crystal	space group	case	method	result
tetragonal Mn3AgAs	No. 115	-	DFT (PBEsol)	DOS near EF (about ±0.4 eV) 0.842 states/eV per atom; frequency of the highest optical mode at Γ in the computed cell 304.5 cm⁻¹; largest local spin magnetic moment μ_spin 3.461 μ_B
trigonal Pd9InSb2	No. 164	[0001], [1-100] shear strain component = +2.25%	r2SCAN+SOC	DOS near EF (about ±0.4 eV) 0.359 states/eV per atom; total energy per atom referenced to zero strain 1.214 meV per atom; shear stress component 1.079 GPa
tetragonal Cd2CuZnO4	No. 111	-	PBEsol+SOC	DOS near EF (about ±0.4 eV) 0.421 states/eV per atom; largest local spin magnetic moment μ_spin 0.558 μ_B; magnitude of the largest atomic orbital magnetic moment 0.132 μ_B
CuPbGeAs3	P1	-	DFT (r2SCAN)	DOS near EF (about ±0.4 eV) 0.176 states/eV per atom; frequency of the highest optical mode at Γ in the computed cell 253.7 cm⁻¹; ΔE_mix vs. Cc CuGe2As3 and Cc CuPb2As3 8.763 meV per atom
W3Rh5	Amm2	-	hybrid DFT (HSE06)	DOS near EF (about ±0.4 eV) 0.565 states/eV per atom; frequency of the highest optical mode at Γ in the computed cell 253.0 cm⁻¹
monoclinic Cu4SiGeTe6	No. 8	-	DFT (PBEsol)	DOS near EF (about ±0.4 eV) 0.222 states/eV per atom; GH 24.22 GPa; Young's modulus (Voigt–Reuss–Hill average) 64.04 GPa; frequency of the highest optical mode at Γ in the computed cell 338.5 cm⁻¹; ΔE_mix vs. Imm2 Cu2GeTe3 and Imm2 Cu2SiTe3 -0.960 meV per atom; ν_VRH 0.322
CrWCu2Al2	P4mm	-	DFT (r2SCAN)	DOS near EF (about ±0.4 eV) 0.396 states/eV per atom; frequency of the highest optical mode at Γ in the computed cell 334.9 cm⁻¹; ΔE_mix vs. P4/nmm CrCuAl and P4/nmm WCuAl -3.321 meV per atom
Mg6La4LiAg	Fmm2	-	DFT (PBEsol)	DOS near EF (about ±0.4 eV) 0.820 states/eV per atom; GH 20.78 GPa; Young's modulus (Voigt–Reuss–Hill average) 52.44 GPa; ν_VRH 0.262; speed of sound (longitudinal, polycrystalline) 3.863 km/s; polycrystalline shear wave velocity 2.195 km/s
tetragonal Ni2CuIn	No. 123	-	DFT (PBEsol)	DOS near EF (about ±0.4 eV) 0.495 states/eV per atom
CaNi2P2	Fmmm	on the lattice of SmNi2P2	DFT (PBEsol)	DOS near EF (about ±0.4 eV) 0.521 states/eV per atom; frequency of the highest optical mode at Γ in the computed cell 362.8 cm⁻¹
cubic Nb4Rh4Sn3Sb	No. 215	ε_biax = +0.5% in the (111) plane	DFT (LDA)	DOS near EF (about ±0.4 eV) 0.888 states/eV per atom
orthorhombic Ba2CuO3	No. 71	-	DFT (PBEsol)	DOS near EF (about ±0.4 eV) 0.133 states/eV per atom; frequency of the highest optical mode at Γ in the computed cell 470.7 cm⁻¹